lead tin bromide PbSnBr4 (space group P21) by rev-vdW-DF2 → volumetric mass density 5.45 g/cm3
Lu2O2(CN2) (space group P-3m1) by r2SCAN meta-GGA → volume 13.1 Å³/atom
intermetallic Cs4NiSn4 (space group C2/c) by r2SCAN meta-GGA → volume 41.7 Å³/atom
LiSmB4O8 (space group P21212) by r²SCAN+rVV10 (remark: 4f moments left out) → total magnetic moment per atom 0.00 μB/atom
thorium nickel aluminum silicide ThNiAl2Si (space group I4mm) by r2SCAN meta-GGA → incompressibility 119 GPa
intermetallic YPtZn2 (space group Cmcm) by r2SCAN meta-GGA → total magnetic moment per atom 0.00 μB/atom
potassium aluminum telluride K5AlTe4 (space group Pmmn) by r²SCAN+rVV10 → volumetric mass density 2.76 g/cm3, decomposition energy ΔEd (compound minus competing phases) 71 meV per atom, cohesive energy (E_coh) 2.91 eV per atom
LaNb4O6 (space group P4/mmm) by r2SCAN meta-GGA → volume 12.7 Å³/atom
intermetallic Y3Au2Ga9 (space group Immm) by r2SCAN meta-GGA → volume 18.8 Å³/atom
Na-ordered P2-NaCo2O4 (space group Pmmn) by r²SCAN+U → volume 10.8 Å³/atom
Li2Ni3Cu3 (space group R32) by r2SCAN meta-GGA → total magnetic moment per atom 0.00 μB/atom
intermetallic GdMgPtPb (space group F-43m) by r²SCAN+rVV10 → largest atom-resolved magnetic moment 7.09 Bohr magnetons, volume magnetization μ0M 0.00 T, Fermi-level spin polarization magnitude 0.0 %, energetic preference for ferromagnetism over the lowest-lying alternative ordering -5.5 meV per magnetic atom
LaMnSiO (space group P4/nmm) by r2SCAN meta-GGA → theoretical band gap 0.00 eV
cesium silver chromium sulfide Cs2Ag2CrS4 (space group P42/mcm) by r²SCAN+rVV10 (remark: the magnetic order is undecided) → total magnetic moment per atom 0.22 μB/atom
Ta4Ru3B3 (space group P63mc) by DFT (PBEsol) → volumetric mass density 13.75 g/cm3, total DOS at the Fermi energy 0.64 per eV per atom
Ba3In2O5Cl2 (space group I4/mmm) by r2SCAN meta-GGA → VB-edge O(p) orbital fraction 92 %